First-principles data

crystal & symmetry & system & functional & remark & result \\
\hline
PdSbF$_{6}$ (001) surface & Fm$\bar{3}$m & 4.2 Å film & GGA-PBEsol & - & density of states within about 0.2 eV of the Fermi level 0.537 states/eV per atom \\
Y5Ru4Ni & P4/mmm & (110) surface, 7.1 Å film & HISS & - & density of states within about 0.2 eV of the Fermi level 0.692 states/eV per atom \\
PdCo$_{3}$SiGe$_{3}$ & Cm & - & GGA-PBEsol & - & density of states within about 0.2 eV of the Fermi level 0.559 states/eV per atom; shear modulus (Hill average) 54.61 GPa; Young's modulus (Hill average) 147.9 GPa; Poisson's ratio (Hill average) 0.354; longitudinal speed of sound in a polycrystal 5.411 km/s; transverse speed of sound in a polycrystal 2.570 km/s \\
BaRh$_{2}$Sn (10$\bar{1}$0) surface & P6$_{3}$/mmc & 7.9 Å film & HSE & doubtful & density of states within about 0.2 eV of the Fermi level 0.514 states/eV per atom \\
WSnS4 & C2/m & sheet, 4 layers & DFT-LDA & - & density of states within about 0.2 eV of the Fermi level 0.353 states/eV per atom \\
Au2Ag3 & R-3m & (0001) surface, 11.8 Å film & DFT-LDA & - & density of states within about 0.2 eV of the Fermi level 0.286 states/eV per atom \\
WCo$_{2}$Al & P4/mmm & - & DFT-LDA & - & density of states within about 0.2 eV of the Fermi level 0.473 states/eV per atom; mean Fermi velocity 3.859 10⁵ m/s \\
V2Al3 & P4/m & - & OFR2 & - & density of states within about 0.2 eV of the Fermi level 0.674 states/eV per atom \\